First-principles data

clean (110) surface of rutile-phase TiO2 following HBr adsorption to a coverage of 2.6 molecules/nm², 1.15 nm² cell by RPBE//r2SCAN+rVV10 (remark: sensitive to the slab's thickness) → ΔV_vac relative to the unmodified surface, referenced to the bulk-like potential in the slab interior 0.50 eV
gas-phase dissociative electron attachment e⁻ + TiCpBr2 → TiBr2 + Cp⁻ by ωB97M-V//ωB97X-D3(BJ) (remark: not checked against measurements) → thermochemical threshold Eth(0 K) 2.12 eV
indium(III) nitride, sulfur-for-nitrogen substitution by DD-RSH-CAM (remark: a further charge may be stable; this method missed its lab check) → most positive stable charge 1 e, lower limit of the stable charge states 0.00 e
the first transition state in the aqueous cleavage of the Si-N bond of Si(OSiH3)(NH2)2-NHSiH3 (a cluster model of silicon oxynitride) by H3PO4, 3 further explicit waters, etchant at 1 mol/L, associative path; at this point: Si-O forms by B3LYP-D4/C-PCM → Si–N_LG distance (LG: leaving group) 1.700 angstrom, absolute value of the imaginary frequency 56 cm⁻¹, interatomic distance r(Si-O) for the developing bond 2.429 angstrom, attack angle relative to the bond to the leaving group 77 deg
Si–N bond-breaking reaction between HF and Si(NH2)2F-NHSiH3 (silicon nitride in the cluster approximation) under aqueous conditions, no further explicit waters, etchant at 1 mol/L, associative path by ωB97M-V/C-PCM//B3LYP-D4 (remark: this method missed its lab check; probably overstates the barrier, as another protonated group would leave first; ωB97M-V's Si-N barriers are far below those from measured etch rates) → overall free-energy barrier ΔG‡ (25 °C, largest climb from the reactants or any earlier minimum, even an off-pathway one) 126.4 kJ mol⁻¹, log10 of the Eyring rate constant per bond (s⁻¹) at 25 °C and 1 M etchant -9.4
low-density non-crystalline InGaZnO4 (mass density 5.53 g/cm³), Zn atom (neighbours O at 1.94, 1.97, 2.04, 2.18 and 2.26 Å; nearest metal Zn at 2.81 Å; 4.53 Å from the defect) at an O vacancy (charge +1; the missing O was bonded to 1 In, 1 Ga and 1 Zn; nearest metals Ga at 1.9 Å, In at 2.1 Å, Zn at 2.7 Å, Zn at 2.8 Å and Zn at 3.4 Å) by r2SCAN meta-GGA (remark: not checked against measurements; a learned potential made the glass; it may ionize in a larger cell; the isotropic part lacks core polarization; this form is never the stable one in HSE06) → A_iso(⁶⁷Zn) 25.9 MHz, principal ⁶⁷Zn hyperfine coupling constant of smallest magnitude 24.7 MHz, intermediate-magnitude principal component of the zinc-67 hyperfine interaction 25.3 MHz, principal value of A(⁶⁷Zn) with the largest magnitude 27.6 MHz
polar orthorhombic (Pca21) HfO2 with Gd on 6.25% of the cation sites and compensating vacancies on 1.56% of the O sites, (111) film at +1% biaxial strain, one quasi-random Hf30Gd2O63 cell, single domain, axis 1 the long one and 3 along the polarization as counted from fluorite by DFT (PBEsol) (remark: not checked against measurements) → piezoelectric stress coefficient e33 -1.24 C/m2, piezoelectric stress coefficient e31 -1.70 C/m2, piezoelectric stress coefficient e32 -1.44 C/m2, piezoelectric stress coefficient e15 -0.27 C/m2, piezoelectric stress coefficient e24 0.65 C/m2
Si3H8* → SiH3SiHSiH3* + H* on the Si-terminated TaSi2(10-12) surface by optB88-vdW//rev-vdW-DF2 (remark: the same calculation in rev-vdW-DF2 missed its lab check; the barrier may be too low, as DFT didn't follow the whole path; it probably has a faster way to split) → activation barrier relative to the adsorbed reactant 0.35 eV, transition-state energy referenced to the vapour-phase reactant -0.67 eV
GaSb (F-43m), B on Ga's site at the coherent twin boundary on (111), a rotation twin, charge 0 by r2SCAN meta-GGA (remark: not checked against measurements) → E_seg at the site nearest the fault plane, negative for binding 0.037 eV, ΔE_seg (most favorable site near the fault, negative = segregation favored) -0.009 eV, change in fault energy per 1% of sites, estimated for a dilute random solid solution -0.1 mJ/m²
an O vacancy in amorphous In-Zn oxide (In:Zn = 1:5), mean over samples, Fermi level at the conduction band minimum, against ½O2 by HSE06 hybrid DFT (remark: a learned potential made the glass; not checked against measurements) → E_f + Em (lowest formation energy, long-range migration barrier), q = +2 3.15 eV
bare W(110), HfCl4 adsorbed on a full inhibitor layer of isopropanol (bound by iPrOH → C3H7O* + ½ H2; 4.0 per nm²), less one molecule per cell,, 1.48 nm² cell by optB88-vdW//r2SCAN+rVV10 (remark: not checked against measurements) → energy change on adsorption of the intact molecule (negative if bound) -0.47 eV
P42/nmc tetragonal Hf0.5Zr0.5O2 containing 3.12% tellurium on the metal sites, stress-free, one quasi-random Zr16Hf15TeO64 cell by HSE06 hybrid DFT (remark: not checked against measurements; the tetragonal cell is distorted, and is tetragonal only on average) → pseudocubic short-axis length 5.090 angstrom, intermediate edge length of the pseudocubic cell 5.105 angstrom, pseudocubic long-axis length 5.224 angstrom
vitreous Si4O5N2, one triplet O2 molecule, at one cell's bottleneck, in a ring of 8 Si, 3 N and 5 O atoms, centred 1.96 Å from the nearest atom of the undisturbed glass, closest contact O to O 2.42 Å, at the transition state by r2SCAN+rVV10 (remark: a learned potential made the glass; the search can miss sites where the gas takes an electron or reacts) → QTAIM charge of the molecule -0.06 e, integrated spin density on the molecule divided by the free-molecule value 0.98, molecular bond distance d_mol 1.224 angstrom, Δr_max of the host atoms 0.55 angstrom, strain energy stored in the glass 0.38 eV
cubic NiHg4 (Im-3m), r2SCAN structure by r2SCAN + Boltzmann transport with a constant mean free path (remark: this method missed its lab check) → ordinary Hall effect (OHE) coefficient at 295 K (weak field, negative for electrons) 7.04 ×10⁻¹⁰ m³/C
amorphous SiO2 with 4.1 OH per nm², carrying the product of O-H* + Ru(EtCp)(dmpd) → O-Ru(EtCp)* + Hdmpd, reaction Ru(EtCp)* + H2 → RuH* + EtCpH, 1.45 nm² cell, gas at 10 Pa by transition-state theory on ωB97M-V//r2SCAN+rVV10 (remark: not checked against measurements; one patch of a glass that a learned potential made; the precursor's own reaction is doubtful; the reference surface isn't in its lowest form; the reference surface relaxed to a lower form; the saddle may be that of another motion; the slab has a lower form; with estimated vibrations) → Arrhenius activation energy referenced to the adsorbed state at 250 °C 1.74 eV, log10[k(250 °C)/s⁻¹] for the adsorbed precursor state reacting -4.0, log10 of the reverse rate constant in s⁻¹ at 250 °C 2.9, log10 of the one-way (forward) rate per site in s⁻¹ at 250 °C, with no reverse reaction -10.9
transfer of one CH3N(CH3)CH2CHN(CH3)CH3 ligand from adsorbed Co(CH3N(CH3)CH2CHN(CH3)CH3)Cl2 onto the Al/Co-terminated CoAl(110) surface to leave adsorbed CoCl2 by r2SCAN+rVV10//rev-vdW-DF2 (remark: this method puts whole depositions too far uphill; the energy of spin polarization is rev-vdW-DF2's; the slab's lower magnetic state isn't used) → reaction energy E_rxn, non-interacting separate adsorbates -0.21 eV